- orthorhombic Mg2BaS3 (space group #71): PET-OMat-S (machine-learned potential) lowest zone-center optical phonon frequency (negative if imaginary) 69.76 cm^-1